transition-state theory on HSE06-D3(BJ)//r2SCAN+rVV10 gives the ligand transfer F* + AlH(CH3)2 → H* + AlF(CH3)2, which hands H to a top Al atom (originally bonded to 2 O and 2 F) on (0001) surface of fluorinated α-Al2O3, 10.2 F atoms/nm² (surface unit cell of 1.37 nm²) (remark: r2SCAN+rVV10 missed its lab check on barriers; a higher saddle may lie on the way; a lower path may exist; the products lie above the transition state; the saddle may be that of another motion; the starting site has a lower form) a log10 of the rate constant (s⁻¹) from the adsorbed state at 150 °C of 8.9, a log10 of the rate constant (s⁻¹) from the adsorbed state at 250 °C of 9.5 and a log10 of the rate constant (s⁻¹) from the adsorbed state at 350 °C of 9.9. r²SCAN gives Ni on Hf's site in HfSiO4 (space group I41/amd) (net spin 3 μB at charge -1 and 2 μB at charge -2) a mass-weighted displacement ΔQ between charge states -1 and -2 of 2.34 amu^½ Å and a largest atom displacement on changing charge state, -1/-2 of 0.25 angstrom. HSE06-D3(BJ)//r2SCAN+rVV10 with a ωB97M-V cluster correction predicts that the reaction O-Zr(NEtMe)3* + N2H4 → O-Zr(NEtMe)2(NHNH2)* + HNEtMe (co-reactant's ligand exchange; following O-H* + Zr(NEtMe)4 → O-Zr(NEtMe)3* + HNEtMe; the grafted Zr is bonded to one O and one OH of the surface) on low-cristobalite SiO2(101) carrying 4.9 single (Q³) SiOH groups per 100 Å² (1.63 nm² surface cell) (remark: not checked against measurements) has a ΔE_ads of the pre-reaction complex (negative when bound) of -0.82 eV. optB88-vdW//rev-vdW-DF2 predicts that CCHCHC adsorbed on the Rh(211) surface precovered with 16.9 × 10^14 O atoms/cm² (1.07 nm² surface supercell) (remark: the same calculation in rev-vdW-DF2 missed its lab check on clean surfaces; the surface itself rearranges; the layer rearranges into a higher form than its reference, and a lower one may exist; an adsorbed state may be short-lived; the layer has a lower arrangement that the search missed; may include a further rebuilding of the surface; the layer is metastable) has a ΔE_form (ref. CH4(g) and H2(g)) of 5.81 eV and a shift in adsorption energy vs. the clean surface (positive if weaker) of 1.91 eV. rev-vdW-DF2 gives an ordered monolayer of the thiol C12H26S (R-SH → RS* + ½ H2, R = dodecyl) on bare ZrN(100) (3.82 molecules per nm², 2 per cell) (remark: not checked against measurements) a ΔE_rxn per molecule (vs uncoated surface + gas, negative if favourable) of -2.86 eV, a grafting energy per unit area from the vapour onto the ungrafted surface (negative = favourable) of -10.9 eV/nm² and a bare-surface work function Φ_0 of 2.73 eV. DD-r2SCAN predicts that Si on In's site next to a vacancy of In in CuAu-I ordered InGaAs2 (space group P-4m2) (an ordered alloy, in its lowest form at each charge) (remark: the spin is unsure; not checked against measurements) has a charge-state transition level (0/−) referenced to the VBM of 0.18 eV, a pressure coefficient of the energy separation from the VBM up to the (0/-1) level of -34 meV/GPa and a linear pressure coefficient of E_CBM − ε(0/-1) of 133 meV/GPa. r2SCAN+rVV10 predicts that Tb-doped, O-deficient tetragonal ZrO2 (P42/nmc) with Tb on 12.5% of cation sites and compensating vacancies on 3.12% of O sites (fully relaxed, single Zr28Tb4O62 SQS) has an average dynamical charge of Tb, Born (transverse) of 4.04 e, an average dynamical charge of Zr, Born (transverse) of 5.39 e and an average dynamical charge of O, Born (transverse) of -2.70 e. r2SCAN+rVV10 gives SF6 adsorbed on θ-TaN(0001) terminated by a complete layer of NH at the sites of the next N (not dissociated, surface concentration 1.12E14 cm-2) (remark: not checked against measurements; an idealized termination; at best metastable, as a reacted form is lower in r2SCAN+rVV10) a binding energy to the surface (negative if bound) of -0.26 eV. rev-vdW-DF2 predicts that the elementary step CH3NH* → CH3N* + H* on the Al/Cu-terminated θ-CuAl2(101) surface has a length of the breaking N-H bond in the transition state of 1.56 angstrom, a magnitude of the TS imaginary frequency with the slab atoms held fixed of 1111 cm-1, a net charge on the adsorbate at the saddle point (Bader partitioning) of -1.31 e and a zero-point energy contribution to the forward activation barrier of -0.23 eV. HSE gives a Si vacancy near the interface of Si2N2O on Si(001) (5.2 Å into the Si from interface 1, at a site bonded to 4 Si) (remark: one site in one model) a total spin magnetisation in charge state +2 of 0.00 μ_B and a shortest Si-Si distance across the vacancy in charge state +2 of 2.83 angstrom. HSE gives a missing oxygen atom with 2 added hydrogen atoms near the interface of o-Hf0.5Zr0.5O2(100) on a-SiO2 (5.7 Å deep in a-SiO2, measured from interface 1) (remark: one site in one model; includes a wider rearrangement of the stack; the passivant doesn't stay bonded at the defect; not checked against measurements) a binding energy (positive if bound) relative to 2 separate atoms of interstitial H 2.8 Å into the amorphous SiO2 (Fermi level at the VBM of orthorhombic Hf0.5Zr0.5O2) of -2.82 eV. ωB97M-V/SMD//B3LYP-D4 predicts that the reaction in water in which peracetic acid oxidizes the Si–Si bond of Si(OH)3–SiH2OH (a molecular model of silicon) (3 additional explicit water molecules, 1 M etchant, stepwise oxidation) (remark: this method missed its lab check; a lower path may exist) has a ΔG‡ at 25 °C (maximum rise in G from the reactants or any prior minimum) of 84.9 kJ/mol, a log10 of the reaction rate per bond in 1/s from the Eyring equation at 25 °C with 1 M etchant of -2.1 and a log10 k_Eyring (second order, per bond, k in L mol⁻¹ s⁻¹, dilute limit, 25 °C) of -2.1. r²SCAN predicts that vacancy-assisted diffusion of substitutional As on Si sites in zinc-blende SiC (path: the lowest for long-range travel, charge 0) (remark: not checked against measurements) has a migration energy ΔE_m of 4.36 eV. GGA-PBEsol predicts that lattice diffusion of Ti in fcc Cu (remark: the same calculation in r2SCAN missed its lab check) has an energy penalty for substitutional occupancy by Ti relative to its most stable state there of 0.00 eV and an energy of the Ti_Cu–V_Cu pair relative to the most stable Ti state there of 1.23 eV. HSE gives substitutional Y on the Hf site in ZrHfO4 (space group Pc, No. 7) (polar orthorhombic phase, Hf and Zr in alternate (001) planes, charge 0, spin 1/2, about C1 symmetry, nucleus: Hf with 7 O at 2.09 to 2.21 Å, 2.13 Å from the atom with the most spin) (remark: a lower, rearranged state exists; the defect's images may have set the spin's place; the isotropic part lacks core polarization) a hafnium-177 hyperfine interaction tensor eigenvalue closest to zero of -16.5 MHz, a hafnium-177 hyperfine interaction tensor eigenvalue with the middle absolute value of -16.9 MHz and a ¹⁷⁷Hf A-tensor eigenvalue of largest magnitude of -18.4 MHz. PBEsol on HSE06 geometries predicts that Re on Ga's site in β-Ga2O3 (space group C2/m) (charge +2, spin 1, on the Ga site with 6 O at a mean 2.00 Å, about C1 symmetry, nucleus: Re with 6 O at 1.88 to 2.05 Å, part of the defect and with the most spin) has a spin-up minus spin-down electron count in the atom's Voronoi cell of 1.378 electrons. r²SCAN predicts that substitutional La on the Zr site complexed with substitutional Ta on the Zr site in monoclinic ZrO2 (lowest-energy configuration for each charge state) (remark: the supercell may bias an open shell's anisotropy; not checked against measurements) has a dΔE_f/dε for (001) in-plane biaxial strain (positive in tension), q = -1, ε_F = 0 at the VBM of -210 meV/% and a strain derivative of the defect formation energy under uniaxial tension along [100], charge state -1, Fermi level at the VBM of -97 meV/%. TASK gives C on Si's site near the interface of SiO2 on the polar faces of 4H-SiC (3.8 Å into the 4H-SiC from interface 2, the C face, (000-1), of 4H-SiC against SiO2) (remark: one site in one model; shallow levels aren't counted) an energetically favoured defect charge q throughout the energy gap of 4H-SiC of 0.00 e. r2SCAN on HSE06 geometries predicts that substitutional La on the Hf site in HfO2 (space group Pca21, No. 29) (charge +2, spin 3/2, about C1 symmetry, nucleus: O with 1 O at 2.08 Å, 2 Hf at 2.09 to 2.11 Å and 1 La at 2.31 Å, 5.19 Å from the atom with the most spin) (remark: a lower, rearranged state exists; the ground state is unsure; the defect's images may have set the spin's place; the electron may be partly the host's own; in a test radical the isotropic part was over 25% off the all-electron value) has an isotropic ¹⁷O HFCC of -27.1 MHz and a ¹⁷O anisotropic HFCC A_aniso (A∥ = A_iso + 2A_aniso) of -26.9 MHz. r2SCAN + harmonic transition-state theory gives an O vacancy near the interface of Al2O3 on cation-terminated In0.5Ga0.5As(001) (0.0 Å into the amorphous Al2O3 from interface 2, the lower cation-terminated (001) face of In0.5Ga0.5As against Al2O3, total charge +1, reaction: H in the O vacancy → the vacancy + H on a nearby anion) (remark: one path at one site in one model; only H's modes are counted; no tunnelling; not checked against measurements) a k_H/k_D for the forward reaction at 125 °C of 2.0 and a k_H/k_D for the forward reaction at 400 °C of 1.6. PW6B95-D3(BJ)//ωB97X-D3(BJ) predicts that the formation of GeH3 and OH from GeH4 and a free O atom via gas-phase abstraction (remark: the same calculation in ωB97M-V missed its lab check on activation energies) has a H(TS) − H(separated reactants) at 298 K on the triplet (S = 1) surface of -10.4 kJ/mol. optB88-vdW//rev-vdW-DF2 gives atomic H adsorbed on Ru(10-15) precovered with 23.6 B per nm² (1.35 nm² cell) (remark: the same calculation in rev-vdW-DF2 missed its lab check on clean surfaces; the search may have missed a lower arrangement of the layer) an E_form (ref. H2(g)) of -0.63 eV and a shift in adsorption energy vs. the clean surface (positive if weaker) of -0.02 eV. r²SCAN predicts that missing O atom near the interface of a GeO2 film on Ge(110) (at a depth of 5.2 Å in amorphous GeO2 from interface 1, 2-fold coordinated by Ge) (remark: one site in one model; shallow levels aren't counted) has a charge state stable for all Fermi levels in the Ge band gap of 0.00 e. r2SCAN ΔSCF on r2SCAN+rVV10 geometries gives an O atom (in C5O5W; bonded to C; 1.7 Å above the adsorbate-free surface's top heavy atom; one of 4 alike) of reacted W(CO)6 (split into C5O5W (on Ge) and CO (on Ge)) on unpassivated germanium (100) in the p(2×2) tilted-dimer structure (coverage 0.78 × 10¹⁴ cm⁻²) (remark: its lab check passed, but had no case like this; other products may be lower) an O 1s core-level binding energy (CLBE, from the surface's pre-adsorption vacuum level, aligned to one measured peak) of 537.58 eV.